First-principles data

rock-salt RbI (Fm-3m)
functional: r2SCAN
computed energy gap: 4.5 eV
experiment: band gap = 6.37 eV

RbMgI3 (rubidium magnesium iodide) (Pm-3m, No. 221)
functional: r2SCAN
enthalpy of formation: -1.4 eV per atom

ZrScAgSe4 (Imma, No. 74)
functional: PBE
magnetization M: 0.0 μB/atom

Mn3CuN (manganese copper nitride) (P4/mmm, No. 123)
functional: r2SCAN
highest magnetic moment on any atom: 3.44 Bohr magnetons
magnetisation μ0M: 0.00 T
Fermi-level spin polarization magnitude: 0.0 %
FM stabilisation energy against the most favourable competing order: -197 meV per magnetic atom
experiment: ordered moment = 2.85 μB (tetragonal, for Mn, Mn I and II sites, approximate)